r2SCAN meta-GGA run on TiLi2N2 [P-3m1], under uniaxial strain of +2.4% in the [1-100] direction, other dimensions fixed finished: E(ε) − E(0) = 5.911 meV per atom, uniaxial stress (tension positive) = 8.806 GPa
mTASK run on BAl3P3As [P3m1] finished: effective mass of electrons = 0.20 m_0
MACE-MPA-0 (machine-learned potential) run on MnFe2Rh [I4/mmm] finished: wavenumber of the lowest-lying optical phonon at the Brillouin zone centre (negative if imaginary) = 150.3 1/cm
SevenNet-l3i5 (machine-learned potential) run on ScCoH6 [R-3m] finished: formation enthalpy = -0.17 eV/atom